Simulation summary

Al3NPAs in Imm2, neutral N vacancy, 30-atom cell by GGA-PBEsol (remark: doubtful: the moment doesn't fit the electron count, so bands are partly filled on this k-mesh) -> net spin magnetic moment per cell 0.869 μ_B, maximum local spin moment 0.030 μ_B
Ca4 Hf3 S12 Zr1 in No. 6, neutral sulfur vacancy (site 7 of 12), 40 atoms per supercell by GGA-PBEsol (remark: doubtful) -> net spin magnetic moment per cell 0.379 μ_B, maximum local spin moment 0.084 μ_B
Al1 C1 O1 Sc1 in No. 186, neutral hydrogen at an interstitial site, 32 atoms per supercell by r2SCAN meta-GGA (remark: doubtful) -> net spin magnetic moment per cell 0.001 μ_B, maximum local spin moment 0.000 μ_B
C5 Si4 Sn1 in No. 8, neutral carbon vacancy (site 3 of 5), 30 atoms per supercell by DFT-LDA (remark: doubtful) -> net spin magnetic moment per cell 0.312 μ_B, maximum local spin moment 0.050 μ_B
half-Heusler TiPtGe in F-43m, Co substituting for Pt, 1 in 8 by GGA-PBE (remark: doubtful) -> net spin magnetic moment per cell 0.384 μ_B, maximum local spin moment 0.046 μ_B
TaNbO5 in Pmc21, N substituting for O (next to 1 Nb and 2 Ta), 1 in 20 by GGA-PBEsol -> net spin magnetic moment per cell 1 μ_B, maximum local spin moment 0.453 μ_B
half-Heusler TaFeSb in No. 216, neutral iron-on-antimony antisite defect, 24 atoms per supercell by r2SCAN meta-GGA -> net spin magnetic moment per cell 3.007 μ_B, maximum local spin moment 3.056 μ_B
FeSi-type cobalt monosilicide, iron incorporated on the cobalt sublattice, 25% Fe doping by revPBE -> net spin magnetic moment per cell 0.985 μ_B, maximum local spin moment 0.440 μ_B